First-principles data

SiBCN glass (H atomic fraction 8%, model stoichiometry Si28B24N54C8H10), reaction B-N + H2O → B-OH + H-N of one molecule with one B-N bond, at one 1.51 Å bond picked as typical, with the attacked B bonded to 2 N and 1 C, and the leaving N to 1 B and 2 Si at angles of 124° and 140° to the bond, in the product
functional: r2SCAN+rVV10
remark: the glass is a bond-switching model
B···N separation of the attacked centre and the leaving atom: 2.62 angstrom
B–O distance (attacked atom to the molecule's O): 1.37 angstrom
interatomic distance between the reacting molecule's O and the migrating H: 2.15 angstrom
distance between the leaving-group nitrogen and the transferring hydrogen: 1.01 angstrom